Sc4Rh7As6 [Im-3m]
functional: r2SCAN
resistivity at 300 K of a square wire 8 nm wide in r2SCAN, with any correction for spin-orbit coupling: 84.7 μΩ cm
Drude lifetime of the electrons at 300 K in r2SCAN, with any correction for spin-orbit coupling: 9.3 fs
phonon-limited resistivity at 77 K by Ziman's formula in r2SCAN, with any correction for spin-orbit coupling: 10.05 μΩ cm
plasma energy in r2SCAN, with any correction for spin-orbit coupling: 2.90 eV
rise of the phonon-limited resistivity with temperature at 300 K: 0.360 % per K
ratio of the highest to the lowest resistivity by direction in r2SCAN, with any correction for spin-orbit coupling: 1.00

RaHo2PdO5 [P4/mbm]
functional: a thermal average over PBEsol's bands (fitted to HSE06's)
electrons' conductivity mass on HSE06's bands: 2.948 mₑ

W2O4(PO4) [P212121]
functional: r2SCAN
shear modulus: 81 GPa
Young's modulus: 194 GPa

hexagonal In1 K1 S2 [P6_3/mmc]
functional: HSE06
calculated band gap: 3.03 eV

monoclinic Al4 O8 Ti1 [C2/m]
functional: Boltzmann equation in r2SCAN
share of the lattice thermal conductivity that is tunnelling between modes at 300 K by the Boltzmann equation in r2SCAN: 3.57 %
ratio of the best direction's lattice thermal conductivity to the worst's at 300 K by the Boltzmann equation in r2SCAN: 2.91
lattice thermal conductivity in its worst direction at 300 K by the Boltzmann equation in r2SCAN: 10.59 W/(m K)
mean width of the phonons, as a share of their frequency, at 300 K by the Boltzmann equation in r2SCAN: 1.34 %
mean lattice thermal conductivity at 300 K by the Boltzmann equation in r2SCAN: 18.84 W/(m K)
mean lattice thermal conductivity in r2SCAN at 300 K in grains of 20 nm: 7.93 W/(m K)

monoclinic N1 O1 S2 Y3 [C2/m]
functional: r2SCAN
lattice thermal conductivity in its best direction at 300 K by the Boltzmann equation in r2SCAN: 11.18 W/(m K)

tetragonal Cd4 S2 Se1 Te1 [I-4]
functional: HSE06
calculated least direct gap: 1.64 eV
density: 5.24 g/cm³
energy above competing phases: 20 meV/atom

Cu3Mo2O8(OH)2 [P-1]
functional: r2SCAN+U with independent particles and r2SCAN+U's gap, where absorption reaches 1 per μm
remark: 0.37 eV above the gap
photon energy at which absorption reaches 1 per μm: 2.56 eV

tetragonal C1 N1 Ti2 [P4/mmm]
functional: r2SCAN
bulk modulus: 282 GPa

LaGeH [Cmcm]
functional: r2SCAN
shear modulus: 45 GPa
Young's modulus: 112 GPa

hexagonal Pt5 Sr1(30-31) [P6/mmm]
functional: r2SCAN+rVV10
work function: 4.43 eV

rhombohedral O6 V1 Y3 [R-3]
functional: an independent-particle absorption spectrum (r2SCAN, shifted to HSE06's gap)
calculated height of the onset of absorption above the band gap: 0.03 eV
birefringence at 589 nm: 0.026
refractive index at 589 nm: 1.93

cubic Ac1 Mn1 O3 [Pm-3m]
functional: r2SCAN
formation energy: -3.02 eV per atom

orthorhombic O6 P2 Pd1 [Pmna]
functional: r2SCAN
magnetic moment: 0.00 μB per atom

NaLi3(NH2)4 [I-4]
functional: BSE on r2SCAN
linear dichroism of the N K edge: 2.37 Mb
depth of the N K edge's first peak under the conduction band by the Bethe-Salpeter equation: 2.2 eV

monoclinic Fe1 La1 O6 Sn1 Sr1 [P2_1]
functional: r2SCAN+U, with HSE06's ε∞
static dielectric constant: 23.2

orthorhombic Hf3 Rh1 [Cmcm], start: r²SCAN
functional: G0W0 from r2SCAN
lifetime of electrons at 2 eV by G0W0: 4.7 fs
inelastic mean free path of electrons at 2 eV by G0W0: 1.3 nm
lifetime of holes at 2 eV by G0W0: 3.1 fs
inelastic mean free path of holes at 2 eV by G0W0: 1.1 nm
inelastic mean free path of electrons at 5 eV by G0W0: 0.4 nm

rhombohedral In4 S8 Sn1 [R3m]
functional: evGW0
calculated band gap: 1.81 eV
expt.: In4 S8 Sn1 (Fd-3m): band gap 2.0 eV (approximate)

ZnTe [F-43m]
functional: MPB, on r2SCAN with the gap of HSE06
least pitch of two waveguides at 1550 nm: 1396 nm

monoclinic Bi2 O2 Sr2 Te3(20-1) [C2/m]
functional: r2SCAN
ionization energy: 5.06 eV

monoclinic La1 O15 Sr4 Ti5 [C2/m]
functional: r2SCAN+rVV10
bulk modulus: 196 GPa

triclinic Cu1 F6 Sn1 [P-1]
functional: r2SCAN+U
remark: the magnetic order is undecided
largest atomic moment: 0.80 μB
magnetisation: 0.00 T
lead of parallel spins over the best other order: 0.0 meV per magnetic atom

trigonal Au2 Ga1 In1 O4 [P-3m1]
functional: r2SCAN
lattice thermal conductivity in its best direction at 300 K by the Boltzmann equation in r2SCAN: 21.45 W/(m K)
rise in the lattice thermal conductivity in r2SCAN at 300 K with one isotope of each element: 0.17 %

MgBe2Te3 [Cc]
functional: G0W0 from r2SCAN (with r2SCAN's spin-orbit coupling added)
calculated least direct gap by G0W0 with spin-orbit coupling: 3.67 eV
calculated excess of the least direct gap over the band gap by G0W0 with spin-orbit coupling: 0.55 eV

MAX-phase Hf2AlC
functional: the Boltzmann equation for a metal (on r2SCAN's electron-phonon coupling, with PBEsol's spin-orbit correction)
mean free path of electrons at 300 K in r2SCAN, with any correction for spin-orbit coupling: 11.0 nm
phonon-limited resistivity at 300 K in r2SCAN, with any correction for spin-orbit coupling: 16.46 μΩ cm
resistivity at 300 K of a square wire 8 nm wide in r2SCAN, with any correction for spin-orbit coupling: 22.1 μΩ cm
Drude lifetime of the electrons at 300 K in r2SCAN, with any correction for spin-orbit coupling: 16.7 fs
ratio of the highest to the lowest resistivity by direction: 4.36
phonon-limited resistivity at 300 K along the best direction: 12.24 μΩ cm

tetragonal Ca1 Cu2 Si2(112) [I4/mmm]
functional: r2SCAN
work function: 4.28 eV

CdGeO3 ilmenite [R-3]
functional: rev-vdW-DF2
formation energy: -1.56 eV per atom

monoclinic Cl1 N1 O1 [P2_1/c]
functional: the Bethe-Salpeter equation for an X-ray absorption spectrum (on r2SCAN's bands)
cross-section at the first peak of the N K edge by the Bethe-Salpeter equation: 14.24 Mb

Zn4SeS3 [R3m]
functional: strained cells' stresses (r2SCAN)
longitudinal modulus, as AMSET was given it: 120 GPa

YSc2O4 [Cmcm]
functional: Meep, on r2SCAN
wire-grid extinction ratio at 365 nm: 0.8 dB
wire-grid transmittance at 365 nm: 91 %

rhombohedral As2 Hg3 O8 [R-3m]
functional: r2SCAN
magnetic moment: 0.00 μB per atom

monoclinic B1 Bi1 Co2 O10 P2 [P2_1/m]
functional: r2SCAN+U
shear modulus: 58 GPa
Young's modulus: 149 GPa